Calculated properties

We ran r2SCAN on the (110) surface of LiZnPO4·H2O in Pna21 (outermost layer H, subsurface O, half a plane of Li2H4, O, O, H and ZnPO2) and found that its surface energy γ is 0.5 J m-2.
We ran r²SCAN+rVV10 on the (010) surface of Cu(OH)F in P21/c (outermost layer OH, subsurface CuF) and found that its surface energy γ is 0.9 J m-2.
We ran r2SCAN on the (121) surface of Co4Ni in I4/m (outermost layer Co4Ni, subsurface Co4Ni) and found that its surface energy γ is 2.3 J m-2.
We ran r²SCAN+rVV10 on the (0001) surface of Y8C3N in R-3m (outermost layer 4 Y, subsurface C3N) and found that its surface energy γ is 1.0 J m-2.
When the (001) surface of TaW in P4/nmm (outermost layer Ta, subsurface W) is calculated with r2SCAN, the surface energy γ is 3.5 J m-2.
We ran r2SCAN on the (010) surface of AlVO4 in C2/m (outermost layer AlVO4, subsurface AlVO4) and found that its surface energy γ is 1.1 J m-2.
When the (001) surface of Na2Pr4O2Cl9 in P21/m (outermost layer Cl, subsurface 2 Na) is calculated with r2SCAN, the surface energy γ is 0.2 J m-2.
We ran r²SCAN+U on the (110) surface of AlVSbO6 in P42nm (ending in 3 O over Al2V2Sb2O6) and found that its surface energy γ is 1.1 J m-2.
We ran r2SCAN on the (110) surface of orthorhombic perovskite YGaO3 (outermost layer O, subsurface half a plane of O and Y) and found that its surface energy γ is 1.6 J m-2.
When the (10-110) surface of Ca4MgSe5 in R-3m (outermost layer Ca4MgSe5, subsurface Ca4MgSe5) is calculated with r²SCAN+rVV10, the surface energy γ is 0.5 J m-2.
When the (001) surface of Ba3Ti2O7 in I4/mmm (outermost layer BaO, subsurface TiO2) is calculated with r2SCAN, the surface energy γ is 0.4 J m-2.
When the (010) surface of Zr3GaC in Cmcm (outermost layer half a plane of Ga, subsurface 2 Zr) is calculated with r2SCAN, the surface energy γ is 1.9 J m-2.
When the (40-1) surface of MnTa2Se6 in C2/m (outermost layer Se, subsurface Ta) is calculated with r²SCAN+rVV10, the surface energy γ is 0.3 J m-2.
When the (100) surface of Bi3InMo2O12 in C2/c (outermost layer O, subsurface O and Mo) is calculated with r2SCAN, the surface energy γ is 0.5 J m-2.
We ran r²SCAN+U on the (001) surface of Fe(SO4)F in C2/c (ending in half a plane of Fe over O) and found that its surface energy γ is 0.7 J m-2.
When the (041) surface of Ta2NiS5 in Cmcm (outermost layer S (out of 3 S), subsurface S (out of TaS), half a plane of Ta, Ni, S, Ta (out of TaS), 3 S, 2 S (out of 3 S) and TaS) is calculated with r²SCAN+rVV10, the surface energy γ is 0.3 J m-2.